Calculated properties

Calculations on TaGeSi (0001) (P3212, no. 153) (film 8.9 angstroms in thickness) with DFT-PBEsol yield a near-Fermi-level density of states (DOS, window half-width ≈ 0.2 eV) of 0.703 states/eV per atom.
With DFT-PBE, we obtain for a neutral Hf-on-Ti antisite in a sheet of HfTiS4 (36-atom cell) an ionization potential of 6.1 eV.
With DFT-PBE, we obtain for Ti2HfSi3C6 (P31m, no. 157) a volumetric mass density of 4.865 g/cm3, a mean nearest-neighbor separation of 1.936 Å, a unit cell dimension a of 5.695 Å, a c lattice constant of 5.232 Å, an average distance from Hf to its 4 nearest neighbors of 2.142 Å and an average distance from Ti to its 4 nearest neighbors of 2.009 Å.
With AM05, we obtain for a neutral missing phosphorus atom (v_P) (site 3 of 4) in B2Al3P4As (R3m, no. 160) (40-atom supercell, elemental reference states) (remark: doubtful: it includes the strain energy of another functional's geometry) a formation energy of 3.3 eV.
Calculations on Zr3HfN4 (Pm-3m, no. 221) with DFT-r2SCAN yield a volumetric mass density of 8.848 g/cm3, a mean nearest-neighbor separation of 2.284 Å, a unit cell dimension a of 4.569 Å, an average distance from Hf to its 6 nearest neighbors of 2.284 Å and an average distance from Zr to its 6 nearest neighbors of 2.284 Å.
Calculations on AlGa2SbAs2 (100) (I-4m2, no. 119) (film 8.2 angstroms in thickness) with DFT-r2SCAN yield a CBM depth below vacuum of 4.0 eV.
Calculations on a neutral boron antisite on the aluminum site (B_Al) (site 1 of 3) in AlBP2 (P3m1, no. 156) (cell size N_atoms = 48) with HSE06@PBE yield a calculated widest band gap in the vicinity of the Fermi level of 1.361 eV and a calculated energy of the lowest unoccupied state relative to the highest occupied state of 1.361 eV.
Calculations on the (001) surface of Ni3Sn2 (Pnma) (4.1 Å film) with DFT-r2SCAN yield a near-Fermi-level density of states (DOS, window half-width ≈ 0.2 eV) of 0.828 states/eV per atom.